Simulation summary

C3 Si2 Ti1 (space group #186) / PBE / K0 189 GPa
ordered NiGe0.5Si0.5 (space group #11) / PET-OMat-S (machine-learned potential) / K0 146 GPa
Cs1 P2 S6 Tl1 (space group #44) / PBEsol / K0 10 GPa
Ba3 O9 Sn2 Zr1 (space group #164) / rigid-ion Morse (force field) / K0 161 GPa
ordered Hf0.5Zr0.5GeO4 (space group #82) / MACE-MPA-0 (machine-learned potential) / K0 210 GPa
Hf2ZrS6 (space group C2/m) / PET-OMAD-S+D3(BJ) (machine-learned potential) / K0 50 GPa
Sn2GeSi (space group C2/m) / MACE-MPA-0 (machine-learned potential) / K0 54 GPa
Ag1 Li1 Nb1 O6 Ta1 (space group #146) / SevenNet-l3i5 (machine-learned potential) / K0 90 GPa
Cd1 Mg1 O3 Zn1 (space group #156) / SevenNet-l3i5 (machine-learned potential) / K0 149 GPa
Pb6 S5 Se1 (space group #12) / PBE / K0 52 GPa
TiVO4 (space group P-421m) / MACE-MPA-0 (machine-learned potential) / K0 196 GPa
Ba1 O6 Sn1 Sr1 Ti1 (space group #82) / MACE-MPA-0+D3(BJ) (machine-learned potential) / K0 160 GPa
C1 Hf3 N2 (space group #139) / PET-OMAD-S (machine-learned potential) / K0 252 GPa
Hf1 Mo3 N6 Nb2 (space group #189) / PBEsol / K0 343 GPa
Pb1 Se5 Sn4 (space group #139) / PBE / K0 48 GPa
Bi1 Sb3 (space group #225) / PBEsol / K0 67 GPa